DFT results

r2SCAN+rVV10 predicts that tetragonal La$_2$YFeBi in P4/mmm has a ratio of absorption cross-section to particle volume for a small sphere suspended in water at wavelengths of 400 to 700 nm of 12 μm²/μm³ and a ratio of absorption cross-section to particle volume for a small sphere suspended in water at wavelengths of 700 to 1350 nm of 6.1 μm²/μm³.
r2SCAN+rVV10 shifted to the HSE06 gap gives Cs3ScBi2 in Ibam a computed onset energy in excess of the band gap E$_g$ of 0.50 eV, a direct optical absorption onset E$_{onset}$ at 10 μm⁻¹ of 1.95 eV, a direct absorption coefficient at 589 nm of 23 per μm and a theoretical maximum power conversion efficiency of a 0.5 μm thick solar cell from direct absorption of 18.2 %.
r2SCAN+U gives K3SrPu2O9 in Cm a 3p-projected electron count per K site in the occupied bands of 6.0, an occupied K 3p band center relative to the valence band maximum of -12.53 eV, a 6d-projected electron count per Pu site in the occupied bands of 1.6, an occupied Pu 6d band center relative to the valence band maximum of -3.67 eV, a 5f-projected electron count per Pu site in the occupied bands of 4.7 and an occupied Pu 5f band center relative to the valence band maximum of -2.42 eV.
DFT-r2SCAN predicts that YMg2Ge2 in I4/mmm has a stiffness matrix element C$_{11}$ of 114 GPa, a stiffness matrix element C$_{12}$ of 43.5 GPa, a stiffness matrix element C$_{13}$ of 43.0 GPa, a stiffness matrix element C$_{33}$ of 120 GPa, a stiffness matrix element C$_{44}$ of 12.9 GPa and a stiffness matrix element C$_{66}$ of 43.8 GPa.
DFT-r2SCAN gives orthorhombic YZnAl$_4$ in Cmcm a reflection dip wavelength λ$_{dip}$ of 620 nm and a reflectance R(λ$_{dip}$) of 65 %.
r2SCAN with spin–orbit coupling gives orthorhombic Ca$_5$Sn$_2$Te$_2$ in Cmce a VB spin splitting of 0.00 meV, a linear-in-k valence-band spin-splitting parameter of 0.00 eV Å, a conduction-electron spin splitting of 0.00 meV and a linear spin-splitting coefficient of the conduction band of 0.00 eV Å.
DFT-r2SCAN predicts that tetragonal Ca$_2$Pt$_4$InSi$_3$ in P$\bar{4}$m2 has a Re(ε) at 633 nm of -9.0 and an imaginary part of the dielectric function at 633 nm of 14.
DFT-r2SCAN predicts that YMoN3 in Pmc21 has an energy separation ΔE to the next valence band of 0.77 eV.
DFT-r2SCAN predicts that orthorhombic Fe$_{13}$Si$_3$ in Amm2 has a magnetic moment per atom of 2.0 μB per atom.
DFT-r2SCAN predicts that τ-Zr$_2$Co$_{21}$B$_6$ has a Co–B nearest-neighbor distance of 2.09 Å, a shortest Co–Co bond length of 2.34 Å and a Zr–Co nearest-neighbor distance of 2.49 Å.
r2SCAN+rVV10 predicts that Cs2TiTe2S in C2/m has a 5p-projected electron count per Te site in the occupied bands of 4.9, an occupied Te 5p band center relative to the valence band maximum of -0.87 eV, a 3p-projected electron count per S site in the occupied bands of 4.8 and an occupied S 3p band center relative to the valence band maximum of -2.72 eV.
DFT-HSE06 predicts that Cs2KVOF5 in I4mm has a computed direct band gap of 4.17 eV.
DFT-r2SCAN predicts that tetragonal Sr$_2$MgAu$_4$Ge$_3$ in P$\bar{4}$m2 has a 5d-projected electron count per Au site in the occupied bands of 9.7, a normalized first moment of the occupied Au 5d projected density of states about E$_F$ of -5.08 eV, a 4s-projected electron count per Ge site in the occupied bands of 1.7, a normalized first moment of the occupied Ge 4s projected density of states about E$_F$ of -8.61 eV, a 4p-projected electron count per Ge site in the occupied bands of 3.5 and a normalized first moment of the occupied Ge 4p projected density of states about E$_F$ of -3.08 eV.
DFT-r2SCAN predicts that orthorhombic Mg$_2$FeRhAs$_2$ in Ibam has a formation energy from the elements of -0.5 eV/atom.
DFT-r2SCAN gives tetragonal VNiPt$_6$ in P4/mmm a shear modulus G of 103 GPa, a Young modulus of 270 GPa, a Poisson coefficient of 0.32, a crystallographic density D$_x$ of 18.3 g/cm3, a bulk modulus B of 243 GPa and a universal anisotropic index of 0.21.
r2SCAN+rVV10 gives elpasolite cesium sodium lanthanum chloride in Fm$\bar{3}$m an occupied Cl 3p band center relative to the valence band maximum of -0.84 eV.
r2SCAN+rVV10 predicts that triclinic C$_6$H$_9$IS$_3$ in P$\bar{1}$ has a bulk/shear modulus ratio of 2.67, a longitudinal wave speed c$_L$ of 2.85 km s⁻¹, a speed of sound (transverse waves) of 1.43 km s⁻¹, an average acoustic velocity of 1.60 km s⁻¹, a Debye temperature θ$_D$ of 200 K and a minimum lattice thermal conductivity of 0.56 W/mK.
DFT-r2SCAN predicts that tetragonal MnFe$_7$ in I4/mmm has an average volume of manganese atoms by Bader partitioning of 11.8 Å³ and an average volume of iron atoms by Bader partitioning of 12.2 Å³.
DFT-r2SCAN gives orthorhombic Ba$_3$(CO$_3$)Cl$_4$ in Pnma a bulk/shear modulus ratio of 2.20, a longitudinal wave speed c$_L$ of 3.71 km s⁻¹, a speed of sound (transverse waves) of 1.98 km s⁻¹, an average acoustic velocity of 2.21 km s⁻¹, a Debye temperature θ$_D$ of 232 K and a minimum lattice thermal conductivity of 0.53 W/mK.
r2SCAN with spin–orbit coupling predicts that orthorhombic W$_2$O$_3$(PO$_4$)$_2$ in Pnnm has an electronic band gap at the r2SCAN+SOC level of 2.78 eV.
r2SCAN+rVV10 gives triclinic ZnAl$_2$TeSe$_3$ in P1 a shear modulus G of 26.1 GPa, a Young modulus of 65.4 GPa, a Poisson coefficient of 0.25, a crystallographic density D$_x$ of 4.51 g/cm3, a bulk modulus B of 44.0 GPa and a universal anisotropic index of 1.0.
DFT-r2SCAN predicts that orthorhombic ordered Ta$_{0.5}$Nb$_{0.5}$ in Cmmm has a bulk modulus B of 189 GPa.
DFT-r2SCAN predicts that hexagonal Mg$_5$Rh$_2$ in P6$_3$/mmc has a rhodium 4d density of states at the Fermi energy per eV per rhodium atom of 0.33.
DFT-r2SCAN gives Ag2Zn3 in C2/m a reflectivity (450 nm) of 66 %, a reflectivity (550 nm) of 66 %, a reflectivity (633 nm) of 70 % and a reflectivity (650 nm) of 72 %.